First-principles data

HSE06 hybrid DFT run on TiSi2O6 in C2/c, #15 finished: net spin moment = 0.00 μ_B/atom
r2SCAN+D4 run on 1T-silicon ditelluride in P-3m1, #164 finished: net spin moment = 0.00 μ_B/atom
r2SCAN meta-GGA run on PuGe3 in Pm-3m, #221 finished: net spin moment = 0.00 μ_B/atom
HSE06+D3 run on HgGaAlSe4 in I-4, #82 finished: net spin moment = 0.00 μ_B/atom
r2SCAN+rVV10 run on CuBeGaSe3 in Cm, #8 finished: net spin moment = 0.00 μ_B/atom
r2SCAN+rVV10 run on PdTeBr2 in P-1, #2 finished: net spin moment = 0.00 μ_B/atom
r2SCAN meta-GGA run on gamma-titanium monoaluminide in P4/mmm, #123 (remark: the magnetic order is undecided) finished: net spin moment = 0.00 μ_B/atom
r2SCAN+rVV10 run on TlAgHgSe3 in Cm, #8 finished: net spin moment = 0.00 μ_B/atom
r2SCAN+rVV10 run on Ta6W5Ru in Immm, #71 finished: net spin moment = 0.00 μ_B/atom
r2SCANh run on Mg2SnGeN4 in Pmn21, #31 finished: net spin moment = 0.00 μ_B/atom
r2SCAN+rVV10 run on CuAu-ordered InGaP2 in P-4m2, #115 finished: net spin moment = 0.00 μ_B/atom
r2SCAN meta-GGA run on PuPd8 in I4/mmm, #139 (remark: the magnetic order is undecided) finished: net spin moment = 0.00 μ_B/atom